Computed values

rev-vdW-DF2 gives the band of the symmetric C-H stretch of CH3 bonded to Si (2 modes per cell) at the reacting site after the step O-H* + SiMe3Cl → O-SiMe2Cl* + CH4 on α-cristobalite SiO2(101) with 4.9 single silanols per nm² (1.6 nm² cell) (remark: not checked against measurements; the product may have lower forms) a per-cell infrared absorption intensity for light polarized normal to the surface of 1.2 km/mol. DFT-PBEsol predicts that the band of the Si-Cl stretch of Cl bonded to Si (one mode per cell) at the reacting site before the step SiCl2(g) + Cl* → SiCl3* (at a surface Si atom) on Cl-covered Si(110) surface (cell covering 1.3 square nanometres) (remark: not checked against measurements) has a per-cell infrared absorption intensity for light polarized normal to the surface of 6.0 km/mol.